Computed values

r2SCAN meta-GGA predicts that Pd3Pt2Zn2 in C2/m has a reflectance at 450 nm of 58 %, a reflectance at 550 nm of 62 %, a reflectance at 633 nm of 65 % and a reflectance at 650 nm of 65 %.
r2SCAN meta-GGA predicts that Ca2PdGe in P21/m has a per-atom electron population of the occupied Pd(4d) states of 9.6, a band center ε_4d − EF of occupied Pd states of -3.10 eV, a per-atom electron population of the occupied Ge(4s) states of 1.6, a band center ε_4s − EF of occupied Ge states of -8.38 eV, a per-atom electron population of the occupied Ge(4p) states of 4.0 and a band center ε_4p − EF of occupied Ge states of -1.95 eV.